With DFT (r2SCAN), we obtain for a (130) slab of SrIr4B4 (strontium iridium boride) (P42/n, #86) an electron work function of 4.32 eV. With r2SCAN+rVV10, we obtain for a (100) slab of Sr-Pt-In compound SrPtIn (Pnma, #62) an electron work function of 2.56 eV. Calculations on the (31-1) surface of Ti2CuSi2 (C2/m) with DFT (r2SCAN) yield an electron work function of 4.40 eV. Calculations on a (201) slab of Sr-Pt-Sn compound SrPtSn (Pnma, #62) with DFT (r2SCAN) yield an electron work function of 3.23 eV. Calculations on Zr5O2N5(20-3) surface (C2/m, #12) with DFT (r2SCAN) yield an electron work function of 4.03 eV. Calculations on a (411) slab of Sc-Co-Al compound Sc12Co6Al (Im-3, #204) with DFT (r2SCAN) yield an electron work function of 3.15 eV. With DFT (r2SCAN), we obtain for the (0001) surface of Fe5Co4Ge (R-3m) an electron work function of 4.73 eV. With DFT (r2SCAN), we obtain for a (111) slab of Ta-Mn-Pd compound TaMnPd6 (P4/mmm, #123) an electron work function of 4.55 eV. With DFT (r2SCAN), we obtain for the (11-22) surface of SmMn6Sn6 (P6/mmm) an electron work function of 4.02 eV. With r2SCAN+rVV10, we obtain for the (10-1) surface of ScHf2N3 (C2/m) an electron work function of 1.95 eV. Calculations on a (103) slab of Hf-Rh-Hg compound Hf4RhHg (P4/mmm, #123) with DFT (r2SCAN) yield an electron work function of 4.23 eV. With DFT (r2SCAN), we obtain for a (101) slab of Y3Hf2N4 (yttrium hafnium nitride) (C2/m, #12) an electron work function of 2.17 eV. Calculations on a (10-11) slab of Y-Mn-Co compound Y2Mn5Co12 (R-3m, #166) with DFT (r2SCAN) yield an electron work function of 3.71 eV. Calculations on a (10-1) slab of Hf2ZrC2 (hafnium zirconium carbide) (C2/m, #12) with DFT (r2SCAN) yield an electron work function of 3.52 eV. Calculations on A15 V3Ir(310) surface (Pm-3n, #223) with DFT (r2SCAN) yield an electron work function of 4.34 eV. Calculations on L12 TaRh3(221) surface with DFT (r2SCAN) yield an electron work function of 4.53 eV. With DFT (r2SCAN), we obtain for a (010) slab of Y3Ni2Ge3 (yttrium nickel germanide) (Cmcm, #63) (no spin) an electron work function of 2.91 eV. Calculations on a (10-16) slab of Fe-Ni compound Fe7Ni2 (P-3m1, #164) with DFT (r2SCAN) yield an electron work function of 4.20 eV. With DFT (r2SCAN), we obtain for FeSb2O6(112) surface (P42/mnm, #136) an electron work function of 4.72 eV. With DFT (r2SCAN), we obtain for a (110) slab of Ta-W-Os compound Ta2WOs (Fm-3m, #225) an electron work function of 4.80 eV. Calculations on a (131) slab of Fe13Ge2 (iron germanide) (P-1, #2) with DFT (r2SCAN) yield an electron work function of 4.71 eV. Calculations on a (10-10) slab of ZrTiAs2 (zirconium titanium arsenide) (P63mc, #186) with DFT (r2SCAN) yield an electron work function of 4.21 eV. With DFT-PBEsol, we obtain for the (310) surface of Hf4ZrN5 (I4/m) an electron work function of 2.33 eV. With DFT (r2SCAN), we obtain for a (101) slab of Re-Ni compound ReNi (P4/mmm, #123) an electron work function of 5.30 eV. With DFT (r2SCAN), we obtain for rock-salt LaO(100) surface (Fm-3m, #225) an electron work function of 2.47 eV. Calculations on a (116) slab of Ti-Ir-Al compound TiIr3Al2 (P4/mmm, #123) with DFT (r2SCAN) yield an electron work function of 4.38 eV. With DFT (r2SCAN), we obtain for a (310) slab of Nb-Cu-Al compound Nb2CuAl3 (P4332, #212) an electron work function of 4.21 eV. With DFT (r2SCAN), we obtain for a (30-31) slab of Fe3InGe2 (iron indium germanide) (P6/mmm, #191) an electron work function of 4.37 eV. Calculations on a (110) slab of Sr2CuSi3 (strontium copper silicide) (Fmmm, #69) with DFT (r2SCAN) yield an electron work function of 3.16 eV. Calculations on a (201) slab of HfZr2Si2 (hafnium zirconium silicide) (P4/mbm, #127) with DFT (r2SCAN) yield an electron work function of 4.08 eV. Calculations on a (011) slab of LaZnGe2 (lanthanum zinc germanide) (P21/m, #11) with DFT (r2SCAN) yield an electron work function of 3.07 eV. Calculations on a (1-32) slab of Ta-Ni compound Ta3Ni7 (P-1, #2) (no spin) with r2SCAN+rVV10 yield an electron work function of 4.88 eV.